{"formula": "CTaW2", "sg": "Cmmm", "xc": "sX-LDA", "mean density of states in a window of roughly ±0.2 eV centred on EF [states/eV per atom]": 0.543, "mean carrier speed at the Fermi energy [10⁵ m/s]": 4.182}
{"formula": "Pb5Se6Zn", "sg": "C2/m", "case": "uniaxially strained by +1% along [001]", "xc": "GFN1-xTB (tight binding)", "volume per atom [Å^3/atom]": 25.7}
{"formula": "C4H10Br2CuN10", "sg": "P-1", "case": "under 8 GPa", "xc": "HSE06+D3(BJ)", "net magnetization [μ_B/atom]": 0.04}
{"formula": "MgS", "sg": "P63mc", "case": "P63mc starting geometry", "xc": "DFT-r2SCAN", "density ρ [g/cc]": 2.063, "average nearest-neighbor distance ⟨dNN⟩ [Å]": 2.450, "a [Å]": 4.015, "lattice constant c [Å]": 13.00, "minimum Mg–neighbor distance d_min [Å]": 2.448, "experiment": "MgS (cubic, Fm-3m): density 2.68 g/cm³ (theoretical density)"}
{"formula": "AlCl6Ni", "sg": "C2/m", "case": "+4.5% equibiaxial strain in (100)", "xc": "r²SCAN+rVV10", "volume per atom [Å^3/atom]": 22.7}
{"formula": "ordered SnSe1.25S0.75", "sg": "Pm", "xc": "r²SCAN+D3(BJ)", "volume per atom [Å^3/atom]": 25.2}
{"formula": "Ag6Al6Ti", "sg": "Immm", "case": "using the TiCu6Al6 cell parameters", "xc": "DFT-r2SCAN", "mean density of states in a window of roughly ±0.4 eV centred on EF [states/eV per atom]": 0.332}
{"formula": "Ge2Lu2O7", "sg": "P43212", "xc": "vdW-DF-cx", "electron effective mass m* [m0]": 0.40}
{"formula": "C2Cl4N3P", "sg": "Cmcm", "case": "uniaxially strained by -1% along [001]", "xc": "HSE06+D3", "maximum distance from Cl to its first-shell neighbors [Å]": 1.962, "mean transverse normal strain [%]": 0.088}
{"formula": "BiLuO3", "sg": "R3c", "xc": "DFT-HSE06", "electron effective mass m* [m0]": 0.65}
{"formula": "Sc3SbTe2", "sg": "C2/m", "case": "C2/m order", "xc": "vdW-DF2", "mean density of states in a window of roughly ±0.4 eV centred on EF [states/eV per atom]": 0.729}
{"formula": "F4Ge", "sg": "C2/c", "case": "+3% equibiaxial strain in (010)", "xc": "r²SCAN+D3(BJ)", "electron effective mass m* [m0]": 0.73}
{"formula": "Ag2F2SeSr2Te", "sg": "Cmm2", "xc": "DFT-PBEsol", "hole effective mass mh* harmonically averaged over directions [m0]": 0.463, "modulus of rigidity (Hill average) [GPa]": 25.34, "E_VRH [GPa]": 66.13, "maximum zone-centre vibrational frequency of the computational cell [cm-1]": 294.0, "energy relative to the ordered P4mm structure [meV atom⁻¹]": 2.183, "Poisson's ratio νH in the Hill approximation": 0.305}
{"formula": "Rh5Al3", "sg": "Cmmm", "case": "+0.5% biaxial strain in the (001) plane", "xc": "DFT-PBEsol", "mean density of states in a window of roughly ±0.2 eV centred on EF [states/eV per atom]": 0.641, "strain energy [meV atom⁻¹]": 0.698, "half-trace of the in-plane stress tensor (compression negative) [GPa]": 1.734}
{"formula": "Tl2TeCl4Br2", "sg": "I4/mmm", "xc": "DFT-HSE06", "volume per atom [Å^3/atom]": 32.0}
{"formula": "Co4Fe3Mn3", "sg": "P3m1", "xc": "HSEsol", "net magnetization [μ_B/atom]": 2.82}
{"formula": "FO2Pt", "sg": "C2221", "xc": "DFT-PBEsol", "remark": "without LO-TO splitting", "maximum zone-center phonon frequency (no LO-TO splitting) [cm-1]": 969}
{"formula": "Cd2Sn2ZnSe5", "sg": "R3m", "case": "at 3 GPa", "xc": "DFT-r2SCAN", "volume per atom [Å^3/atom]": 22.7}
{"formula": "Ca2CdO3", "sg": "Immm", "case": "using the Ca2MgO3 cell parameters", "xc": "DFT-HSE06", "theoretical band-gap energy [eV]": 4.08}
{"formula": "CHI3", "sg": "P63", "case": "under 3 GPa", "xc": "DD-r²SCANH", "theoretical band-gap energy [eV]": 3.19}
{"formula": "AuS3Ta", "sg": "Cmcm", "case": "under 16 GPa", "xc": "DFT-r2SCAN", "maximum distance from S to its first-shell neighbors [Å]": 2.701, "volumetric change [%]": -11.50}
{"formula": "Al3AuIn2Se8", "sg": "P-4", "xc": "DFT-PBEsol", "lowest zone-center optical phonon frequency (negative if imaginary) [cm-1]": 16.69, "threshold energy for strong absorption (10 per micrometer) [eV]": 2.265, "reflectance at 589 nm [%]": 29.03, "refractive index n (λ = 589 nm)": 3.283, "k at 589 nm": 0.400, "refractive index n (λ = 193 nm)": 1.883}
{"formula": "MnTe", "sg": "P4/nmm", "xc": "rev-vdW-DF2", "remark": "not the ground state", "net magnetization [μ_B/atom]": 0.79}
{"formula": "Cu5PdSn2", "sg": "Pmm2", "xc": "DFT-r2SCAN", "mean density of states in a window of roughly ±0.2 eV centred on EF [states/eV per atom]": 0.294}
{"formula": "LuInS3", "sg": "Cmc21", "xc": "rev-vdW-DF2", "formation energy per atom [eV atom⁻¹]": -1.38}
{"formula": "Ag2MgS4Sn", "sg": "P-42m", "xc": "DFT-HSE06", "theoretical direct gap Eg,dir [eV]": 1.700, "hole effective mass mh* harmonically averaged over directions [m0]": 0.542}
{"formula": "RbK2Tl3I6", "sg": "C2/m", "xc": "DD-r²SCANH", "theoretical band-gap energy [eV]": 4.80}
{"formula": "Ru2In3Pb", "sg": "Fmmm", "xc": "DFT-HSE06", "theoretical band-gap energy [eV]": 0.00}
{"formula": "Zr6FeCd5", "sg": "Immm", "xc": "OFR2", "mean density of states in a window of roughly ±0.4 eV centred on EF [states/eV per atom]": 0.757}
{"formula": "C18H10Cl2O2S2", "sg": "P-1", "case": "uniaxially strained by -3.6% along [100]", "xc": "PET-MAD-S 1.6+D3(BJ) (machine-learned potential)", "lowest zone-center optical phonon frequency (negative if imaginary) [cm-1]": 51.14}
{"formula": "Nb2Rh", "sg": "Fmmm", "xc": "PET-OMat-S (machine-learned potential)", "lowest zone-center optical phonon frequency (negative if imaginary) [cm-1]": 94.93}
{"formula": "Co4CuMnSn2", "sg": "P4/mmm", "case": "-0.75% equibiaxial strain in (001)", "xc": "DFT-PBEsol", "net magnetization [μ_B/atom]": 0.66}